| formula | symmetry | system | method | remark | result |
|---|---|---|---|---|---|
| the aqueous cleavage of the Si-N bond of Si(NH2)(OH)2-NH2 (a cluster model of silicon nitride) by F⁻ with NH4⁺ | - | 3 further explicit waters, etchant at 1 mol/L, its parts already together, associative path | DLPNO-CCSD(T)/CBS//B3LYP-D4 plus ωB97M-V/SMD solvation | this method missed its lab check; in ωB97M-V/SMD it lies below a neighboring minimum, so is no barrier from that side | relative Gibbs energy of TS2 (hydrogen transfer, 25 °C, separated reactants as zero) 29.1 kJ mol⁻¹ |
| bare cubic TaN(100), distorted | - | etch step ClF3(g) → Cl (on 1 Ta) + 3 F (each on 1 Ta) (ClF3 breaking its Cl-F bond), 1.54 nm² cell | rev-vdW-DF2//r2SCAN+rVV10 | not checked against measurements; its electronic state is in doubt; the ideal slab's distortion is peculiar to this cell | reaction energy ΔEr from the isolated reactants to the product -14.19 eV |
| hydroxylated rutile SnO2(110), with 4.7 terminal OH and 4.7 bridging OH per nm² | - | ordered monolayer of the aminosilane C16H37NSi (O-H* + R-SiMe2(NMe2) → O-SiMe2R* + HNMe2, R = dodecyl), 3.11 molecules per nm², 2 per cell | optB88-vdW on rev-vdW-DF2 geometries | this kind of calculation missed its lab check; sensitive to the slab's thickness; such changes were mostly too negative | work function change upon coating (vacuum level shift, no band bending) -0.37 eV |
| amorphous In-Ga-Zn oxide (In:Ga:Zn = 2:1:3) | - | In atom (bonded to 5 O; to 6 O without the defect; 2.47 Å from the defect) at an O vacancy holding one H (charge -1; as H on metal; the missing O was bonded to 2 In and 2 Zn; nearest metals Zn at 1.5 Å, In at 1.7 Å, Zn at 2.1 Å, In at 2.5 Å and In at 3.5 Å) | LAK on r2SCAN geometries | such values missed their lab check, which had only other elements; a learned potential made the glass; it may ionize in a larger cell; metals trap two of the electrons, and in HSE06 such forms are almost never as stable as charge +1 | ¹¹⁵In NMR quadrupolar coupling parameter C_Q 189 MHz |
| cyclo[CHCHCHCHCHCHCHCH]* → cyclo[CCHCHCHCHCHCHCH]* + H* step on η2-CuAl(001) (Al/Cu termination, axes b < c < a) | - | - | harmonic transition-state theory on RPBE//rev-vdW-DF2 | a much lower path may exist | log10(kf/s⁻¹) at 200 °C -4.2; log10(kf/s⁻¹) at 300 °C -1.1; log10(kf/s⁻¹) at 400 °C 1.1; log10 of the reverse rate constant in s⁻¹ at 300 °C, per site at unit coverages 3.4; log10 of the probability of reaction per surface impingement from the gas at 300 °C -9.4 |
| Hf on Si's site near the interface of SiO2 on Si(001) (model 3) | - | 1.7 Å into the amorphous SiO2 from interface 2, at a site bonded to 4 O | HSE06 hybrid DFT | one site in one model | net spin polarization N↑ − N↓ in charge state 0 0.00 μB; nearest-neighbor distance of the Hf atom, to O, charge state 0 1.896 Å; Q(Hf) from IAO analysis, charge state 0 1.65 e |
| ferroelectric Pca2_1 Hf₀.₅Zr₀.₅O₂(001) film sandwiched between W(110) electrodes under short-circuit conditions | - | 8 cation planes thick, ordered alloy, bcc W strained to fit the film, abrupt single-domain model, polarization counted from cubic fluorite, with Ta in place of the metal of the electrode's first plane at its top interface, polarized away from the top interface, planes counted from the interface that the polarization points away from | r2SCAN+rVV10 | not checked against measurements | mean cation Bader charge q_Bader in cation plane 1 2.38 e; mean cation Bader charge q_Bader in cation plane 2 2.67 e; mean cation Bader charge q_Bader in cation plane 3 2.67 e; mean cation Bader charge q_Bader in cation plane 4 2.67 e; mean cation Bader charge q_Bader in cation plane 5 2.67 e; mean cation Bader charge q_Bader in cation plane 6 2.67 e |
| magnesia | - | (Na_Mg–V_O) defect complex, charge 0, spin 1/2, about C4v symmetry | r2SCAN on HSE06 geometries | - | N↑ − N↓ summed over all Mg atoms 0.66 electrons; N↑ − N↓ summed over all Na atoms 0.10 electrons; N↑ − N↓ summed over all O atoms 0.24 electrons |
| ferroelectric LN | R3c, rhombohedral | Pᵢ defect | HSE06 hybrid DFT | a lower state may be missing; the host's gap is unsure; this method missed its lab check | trap depth Ec − Et (3+/2+) 0.68 eV |
| penetration of atomic hydrogen into the silicon-terminated (011) surface of PtSi | - | axes b < a < c, the most weakly bound atom of an adsorbed layer of 10.1 H atoms/nm² (8 per cell), with the others left on the surface, from its most stable site up to 2.37 Å deep to that 2.37 to 4.73 Å deep, no tunneling | RPBE + harmonic transition-state theory on rescaled rev-vdW-DF2 geometries and vibrations | not checked against measurements | log₁₀ k (T = 200 °C, k in s⁻¹) 8.5; log₁₀ k (T = 300 °C, k in s⁻¹) 9.3; log₁₀ k (T = 400 °C, k in s⁻¹) 9.8 |
| amorphous SiO2 with 4.1 OH per nm² | - | band of the Si-O stretch of OH bonded to Si (the lower in wavenumber of 2 such; one mode per cell) at the reacting site after the step O-H* + SiMe3(NC4H8) → O-SiMe2(NC4H8)* + CH4, 1.5 nm² cell | r2SCAN+rVV10 | one small patch, and a learned potential made the glass; the product may have lower forms | mean bond length ⟨r⟩ of the stretching bonds 1.626 Å; longitudinal Cartesian force constant between the bonded atoms 25.8 eV/Å²; relative contribution of the named vibration to the band 70 % |
| near-interface Ga vacancy, Al₂O₃ on As-terminated (001) In₀.₅Ga₀.₅As | - | 8.3 Å into the In0.5Ga0.5As from interface 1, the upper As-terminated (001) face of In0.5Ga0.5As against Al2O3, at a site bonded to 4 As, Fermi level at the VBM of In0.5Ga0.5As, against α-Ga | HSE06 hybrid DFT | one site in one model; the defect moves or rebonds away from this site; not converged with the cell's size; a hybrid's energy for a metal is a doubtful reference; not checked against measurements | defect formation energy in charge state +1 2.54 eV |